ReTiLiAs in No. 216
functional: r2SCAN
maximum local magnetic moment: 0.29 Bohr magnetons
magnetization: 0.12 T
spin polarization ratio at the Fermi energy (absolute value): 42 %
energy gain of the FM state over the most stable alternative spin configuration: 10.3 meV per magnetic atom

Ba$_2$Ge$_5$S$_{12}$ in No. 1
functional: r2SCAN+rVV10
net magnetic moment μ: 0.00 μB/atom

LiPN$_2$ in No. 122
functional: PBE
mass density: 2.88 g cm⁻³
cohesion energy: 4.70 eV atom⁻¹

Pd$_2$BaSb$_2$ in No. 129
functional: r2SCAN+rVV10
ΔE$_f$: -0.87 eV atom⁻¹

Pb3SiO5 in P21
functional: PBE
ΔE$_f$: -1.68 eV atom⁻¹

InYN$_2$ in No. 33
functional: HSE06
calculated bandgap: 2.54 eV

MnAsO4 in P21/c
functional: r2SCAN
maximum local magnetic moment: 3.26 Bohr magnetons
magnetization: 0.00 T
energy gain of the FM state over the most stable alternative spin configuration: -6.6 meV per magnetic atom

Fe$_3$KSiO$_7$ in No. 149
functional: r2SCAN
ΔE$_f$: -2.02 eV atom⁻¹